Calculated properties

## SrAg2InGa (space group Imm2)
r2SCAN results
first-neighbor distance r(Ag–Ga): 2.56 Å
first-neighbor distance r(In–Ga): 2.74 Å
first-neighbor distance r(Sr–Ag): 3.46 Å

## C19H15FO2 (space group P-1)
r2SCAN+rVV10 results
DOS effective mass m$_d$* of the conduction band: 14 mₑ
electron effective density of states (Nc) at 300 K: 1.3e+21 cm^-3
energy difference between the first and second conduction bands: 0.05 eV
effective mass of a hole (m*$_h$): 23 mₑ
valence-band density-of-states effective mass: 11 mₑ
N$_v$ at 300 K: 8.8e+20 cm^-3

## Y$_2$ScZnN (space group P4/mmm)
r2SCAN results
Re(ε) at 633 nm: 7.1
imaginary dielectric function ε$_2$(633 nm): 16

## brannerite CdV$_2$O$_6$
r2SCAN shifted to the HSE06 gap results
refractive index n for 589 nm light polarised at 9° to the c axis: 2.29
refractive index for 589 nm light polarised parallel to the b-axis: 2.40
refractive index n for 589 nm light polarised nearly normal to the b–c plane: 2.56

## Rb3YAc2O6 (space group C2/m)
r2SCAN results
calculated VBM–CBM gap: 3.65 eV

## BaZnGa$_2$Sn (space group Imm2)
r2SCAN results
electric field gradient V$_{zz}$ at Ba: 3.04 ×10²¹ V/m²
EFG asymmetry (Ba): 0.08
Ba quadrupolar coupling magnitude: 17.4 MHz
frequency of the uppermost Ba NQR line: 8.69 MHz
electric field gradient V$_{zz}$ at Zn: -2.01 ×10²¹ V/m²
EFG asymmetry (Zn): 0.37

## BaTiGeO$_5$ (space group C2/c)
r2SCAN results
number of 5p electrons per barium atom in filled states: 5.9
band center ε_5p − E$_{VBM}$ of occupied Ba states: -9.68 eV
number of 3d electrons per titanium atom in filled states: 1.9
band center ε_3d − E$_{VBM}$ of occupied Ti states: -2.73 eV
number of 4s electrons per germanium atom in filled states: 0.5
band center ε_4s − E$_{VBM}$ of occupied Ge states: -6.72 eV

## CaPtF$_6$ (space group R$\bar{3}$)
HSE06 results
calculated VBM–CBM gap: 4.97 eV

## Sr$_3$AlSb$_3$ (space group Cmce)
r2SCAN+rVV10 results
VB1–VB2 splitting: 0.00 eV

## Ba$_6$Sr$_2$RhPd (space group Fm$\bar{3}$m)
r2SCAN results
heat of formation: -0.20 eV/atom

## YSnOSe$_2$ (space group P4/nmm)
r2SCAN+rVV10 results
mean atoms-in-molecules (AIM) charge on Y: 2.16 e
mean atoms-in-molecules (AIM) charge on Sn: 1.08 e
mean atoms-in-molecules (AIM) charge on O: -1.41 e
mean atoms-in-molecules (AIM) charge on Se: -0.91 e

## La13Gd3O24 (space group P1)
r2SCAN results
ratio of bulk modulus to shear modulus: 2.75
longitudinal sound velocity: 5.43 km/s
transverse speed of sound: 2.69 km/s
average speed of sound: 3.02 km/s
Debye temperature: 343 K
amorphous limit of the lattice thermal conductivity: 0.88 W m-1 K-1

## YPd$_4$GaAl$_2$ (space group R$\bar{3}$m)
r2SCAN results
400–700 nm absorption cross section per volume of a sphere in water in the small-particle limit: 32 μm²/μm³
700–1350 nm absorption cross section per volume of a sphere in water in the small-particle limit: 3.2 μm²/μm³

## MgPtCu$_4$ (space group F$\bar{4}$3m)
r2SCAN results
mean atoms-in-molecules (AIM) charge on Mg: 1.64 e
mean atoms-in-molecules (AIM) charge on Pt: -1.07 e
mean atoms-in-molecules (AIM) charge on Cu: -0.14 e

## K$_2$TlAl$_3$F$_{12}$ (space group R$\bar{3}$m)
r2SCAN results
formation energy relative to the convex hull: 34 meV atom⁻¹
cohesive energy: 4.88 eV/atom
D$_{calc}$: 3.80 g/cm³
formation energy E$_f$ calculated with spin–orbit coupling (SOC): -3.478 eV/atom

## C$_6$H$_{18}$CaN$_2$O$_7$ (space group C2/c)
r2SCAN+rVV10 results
DOS effective mass m$_d$* of the conduction band: 11 mₑ
electron effective density of states (Nc) at 300 K: 8.6e+20 cm^-3
energy difference between the first and second conduction bands: 0.00 eV
effective mass of a hole (m*$_h$): 3.9 mₑ
valence-band density-of-states effective mass: 7.5 mₑ
N$_v$ at 300 K: 5.1e+20 cm^-3